Simulation summary

## Mg₃CdI₈ (magnesium cadmium iodide) (space group No. 166)
r2SCAN+rVV10 results
hull distance: 3 meV per atom
cohesive energy per atom: 2.62 eV atom⁻¹
density ρ: 4.77 g cm⁻³
spin-orbit-corrected formation energy per atom: -1.074 eV atom⁻¹

## Fr₂GdF₆ (francium gadolinium fluoride) (space group No. 189)
DFT (r2SCAN) results
mean Bader basin volume V_Bader of Fr: 36.1 Å^3
mean Bader basin volume V_Bader of Gd: 13.8 Å^3
mean Bader basin volume V_Bader of F: 15.0 Å^3

## Mn₂ZnN (manganese zinc nitride) (space group No. 63)
DFT (r2SCAN) results
net magnetic moment μ: 0.00 μB per atom

## AcBeGaO₄ (actinium beryllium gallium oxide) (space group No. 82)
DFT (r2SCAN) results
mean atomic volume: 13.8 Å³/atom

## C₁₄H₆CoKN₂O₈ (space group No. 88)
r2SCAN+rVV10 shifted to the HSE06 gap results
ordinary refractive index at 589 nm: 1.80
n_c(589 nm): 1.97

## ZrTi₂O (zirconium titanium oxide) (space group No. 65)
DFT (r2SCAN) results
electronic DOS at the Fermi energy: 0.57 per eV per atom

## Hg₃SiTe₂F₆ (space group No. 12)
r2SCAN+rVV10 results
mean atoms-in-molecules (AIM) charge on Hg: 0.45 e
mean atoms-in-molecules (AIM) charge on Si: 3.41 e
mean atoms-in-molecules (AIM) charge on Te: 0.22 e
mean atoms-in-molecules (AIM) charge on F: -0.87 e

## Cs₂ZrI₄Cl₂ (space group No. 12)
r2SCAN+rVV10 results
electron effective mass: 2.10 mₑ

## Pb2Ga(SeO3)2BrF2 (space group P21)
DFT (r2SCAN) results
mean atomic volume: 16.2 Å³/atom

## Cs₂CaCe₂Se₆ (cesium calcium cerium selenide) (space group No. 12)
r2SCAN+rVV10 results
calculated electronic band gap: 1.25 eV

## Cs₂KSb₂ (cesium potassium antimonide) (space group No. 15)
r2SCAN+rVV10 results
magnitude of the Sb spin magnetic moment with spin-orbit coupling: 0.14 μB
net spin magnetic moment including spin–orbit interaction: 0.90 μB per formula unit

## LaBi3O4I4 (space group Amm2)
hybrid DFT (HSE06) results
calculated electronic band gap: 2.47 eV

## intermetallic CoNi₂Pd (space group No. 160)
DFT (r2SCAN) results
electronic DOS at the Fermi energy: 1.01 per eV per atom

## BaMg₂ZnSi (barium magnesium zinc silicide) (space group No. 107)
DFT (r2SCAN) results
plasma frequency ω_p: 3.74 eV
r.m.s. Fermi speed: 6.00 ×10⁵ m/s
bulk resistivity × electron mean free path: 21.8 ×10⁻¹⁶ Ω m²
lowest plasma frequency ω_p: 3.37 eV
ω_p,max: 3.91 eV
figure of merit ρλ along the optimal transport axis: 19.7 ×10⁻¹⁶ Ω m²

## Sr₂Cu₂ZnO₂S₂ (space group No. 139)
DFT (r2SCAN) results
electron effective mass in the ab plane: 0.25 mₑ
electron m* (∥ c): 0.23 mₑ

## Ce₅Y₂O₁₃ (cerium yttrium oxide) (space group No. 160)
DFT (r2SCAN) results
mean atomic volume: 13.9 Å³/atom

## RuRhPt2 (space group Cm)
DFT (r2SCAN) results
mean atoms-in-molecules (AIM) charge on Ru: 0.36 e
mean atoms-in-molecules (AIM) charge on Rh: 0.12 e
mean atoms-in-molecules (AIM) charge on Pt: -0.24 e

## PtC4N2H16Cl6 (space group Immm)
r2SCAN+rVV10 results
electron effective mass: 2.20 mₑ

## Mn4Co3 (space group R-3)
DFT (r2SCAN) results
formation enthalpy: -0.16 eV atom⁻¹

## C8H12N6O3 (space group P-1)
hybrid DFT (HSE06) results
calculated minimum vertical gap between the valence and conduction bands: 4.36 eV
calculated E_g^SOC: 4.30 eV

## Cs3Pb2F7 (space group I4/mmm)
hybrid DFT (HSE06) results
calculated electronic band gap: 4.22 eV

## LaRu₂P₂ (lanthanum ruthenium phosphide) (space group No. 139)
DFT (r2SCAN) results
λ_dip (reflectance): 570 nm
R at the reflectance dip: 42 %

## intermetallic Ta₄Ir₅In (space group No. 47)
DFT (r2SCAN) results
ε_2^inter(3 eV): 22
ε_2^inter(5 eV): 13

## HgSe2·2NH3 (space group P-1)
r2SCAN+rVV10 results
nearest-neighbour bond length d(N–H): 1.02 Å
shortest Se–Se distance: 2.38 Å
nearest-neighbour bond length d(Hg–Se): 2.50 Å

## intermetallic Ag₂TiIn (space group No. 225)
DFT (r2SCAN) results
remark: metallic, and in good metals electrons carry most of the heat
electronic thermal conductivity LσT at 300 K (Wiedemann–Franz): 26 W m-1 K-1
ratio of bulk modulus to shear modulus: 4.28
speed of longitudinal sound waves: 3.95 km/s
transverse sound velocity: 1.67 km/s
Debye-averaged speed of sound: 1.89 km/s
T_D: 214 K
minimum phonon thermal conductivity: 0.59 W m-1 K-1

## La₂FeN₂ (lanthanum iron nitride) (space group No. 139)
DFT (r2SCAN) results
electron occupation of the 2p subshell per nitrogen atom: 4.0
DOS-weighted average of E − E_F over occupied N 2p states: -3.22 eV

## NiInO₃ (nickel indium oxide) (space group No. 62)
r2SCAN+U results
mean atoms-in-molecules (AIM) charge on Ni: 1.45 e
mean atoms-in-molecules (AIM) charge on In: 1.99 e
mean atoms-in-molecules (AIM) charge on O: -1.14 e

## CaSn₂Se₄ (calcium tin selenide) (space group No. 63)
r2SCAN+rVV10 results
ε_2^inter(0.5 eV): 22
ε_2^inter(0.75 eV): 12
ε_2^inter(1 eV): 8.6
ε_2^inter(1.25 eV): 3.6
ε_2^inter(1.5 eV): 2.6
ε_2^inter(2 eV): 5.0

## Y₆PdSe₂S₃ (space group No. 12)
DFT (r2SCAN) results
mean atoms-in-molecules (AIM) charge on Y: 1.73 e
mean atoms-in-molecules (AIM) charge on Pd: -2.14 e
mean atoms-in-molecules (AIM) charge on Se: -1.58 e
mean atoms-in-molecules (AIM) charge on S: -1.70 e

## Cs₄Cu₃F₁₀ (cesium copper fluoride) (space group No. 12)
r2SCAN+U results
hull distance: 1 meV per atom
density ρ: 4.89 g cm⁻³

## ScTiCo₂Sb₂ (scandium titanium cobalt antimonide) (space group No. 31)
DFT (r2SCAN) results
mean Bader basin volume V_Bader of Sc: 11.0 Å^3
mean Bader basin volume V_Bader of Ti: 11.0 Å^3
mean Bader basin volume V_Bader of Co: 16.1 Å^3
mean Bader basin volume V_Bader of Sb: 26.0 Å^3

## TaSeO5 (space group P1)
DFT (r2SCAN) results
ΔE(VB1–VB2): 0.21 eV